Calculated properties

Within BEEF-vdW, the rubidium magnesium cadmium fluoride Rb₂MgCdF₆ in Fm3̄m is found to have an electron effective mass of 0.56 m_e. GdF3 in Pnma was studied in SevenNet-l3i5 (machine-learned potential), where its volume equals 13.1 Å³/atom. The (100) surface of Mg3La2Pd2 in C2/m (9.6 Å film) was studied in DFT (r2SCAN), where its surface energy equals 1.03 J/m2. Fe₃Al₂ intermetallic in Fdd2 was studied in DFT (PBEsol), where its volume equals 12.1 Å³/atom. The (100) surface of tantalum cobalt silicide Ta₄CoSi in I422 (12.2 Å thick) was studied in DFT (PBEsol), where its calculated band gap equals 0.00 eV. The (112̄0) surface of strontium platinum silicide SrPt₂Si in P6₂22 (7.2 Å thick) was studied in r²SCAN+SOC (remark: doubtful: it includes the strain energy of another functional's geometry), where its surface energy equals 1.45 J/m2. A neutral nickel-on-aluminum antisite (Ni_{Al}) (site 3 of 9) in Pt₅NiAl₉ intermetallic in P3m1 (cell size N_atoms = 45) was studied in hybrid DFT (HSE06), where its density of states within about 0.4 eV of the Fermi level equals 0.200 states/eV per atom. The (101) surface of LaSc₅Rh₄ intermetallic in P4/mmm (12.6 Å thick) was studied in DFT (r2SCAN), where its mean distance to the nearest neighbour equals 2.724 Å, its distance between the film's outermost nuclei equals 11.59 Å and its shortest distance between two atoms equals 2.491 Å.